Q: What does r2SCAN+rVV10 give for the Li$_2$NbO$_3$(101) surface (Immm)?
A: The surface energy is 1.20 J/m2.